Simulation summary

formula  space group  system  functional  result  measured
Hf2MoIn  Fm-3m, cubic  -  DFT-r2SCAN  atomic volume 19.7 Å^3/atom  -
chalcopyrite zinc germanium phosphide  I-42d, tetragonal  (001) facet  r2SCAN+rVV10  surface energy 1.15 J m⁻²  -
NaAcS2  I41/amd, tetragonal  -  DFT-r2SCAN  ε∞ (r2SCAN) 4.59  -
ilmenite lithium niobate  -  (0001) facet  HSE06, as a correction to r2SCAN  electron affinity χ calculated with HSE06 2.13 eV; ionization energy of the lowest-energy surface (HSE06) 7.74 eV  LiNbO3 (R3c): electron affinity 1.5 eV
Sc4HgS2  Cmcm  (130) surface  r2SCAN+rVV10  surface energy 1.11 J m⁻²  -
yttrium(III) selenide (Y2Se3)  Ia-3, cubic  -  DFT-HSE06  atomic volume 29.0 Å^3/atom  -
orthorhombic inverse perovskite Ca3SiO  Pnma, orthorhombic  -  r2SCAN+rVV10  theoretical density 2.65 g/cc; decomposition energy (negative if stable) -30 meV atom⁻¹; cohesion energy 4.54 eV per atom  -
Sb3SeS3  P-1, triclinic  -  r2SCAN+D4  net spin moment 0.00 μB per atom  -